DFT results

r2SCAN meta-GGA run on a-InGaZnO4 model prepared by cooling at 270 K/ps, Zn atom (bonded to 4 O at 1.93 to 1.97 Å), defect-free, melt-quenched sample 1 (remark: such values missed their lab check; a learned potential made the glass) finished: nuclear quadrupole coupling constant C_Q of ⁶⁷Zn = 16.6 MHz, EFG asymmetry parameter η = 0.28